the gas-phase protolysis InH(CH3)2 + H2 → InH2(CH3) + CH4 by ωB97X-D3(BJ) -> In–C interatomic distance for the bond that reacts in the first reactant 2.15 Å, MBO(In–C) for the reacting bond in the first reactant 1.02, q_Hirshfeld(In) in the first reactant 0.55 e, H-H bond length (reacting bond, second reactant) 0.76 Å, bond order (Mayer) of the second reactant's H-H bond involved in the reaction 1.00
gas-phase formation of InH3 and BH2CH3 from InH2(CH3) and BH3 via ligand exchange by ωB97X-D3(BJ) -> In–C interatomic distance for the bond that reacts in the first reactant 2.14 Å, MBO(In–C) for the reacting bond in the first reactant 1.02, q_Hirshfeld(In) in the first reactant 0.50 e, internuclear distance of the reacting B–H bond in the second reactant 1.20 Å, Mayer bond order (MBO) of the reactive B–H bond in the second reactant 0.98, B Hirshfeld charge (reactant 2) 0.18 e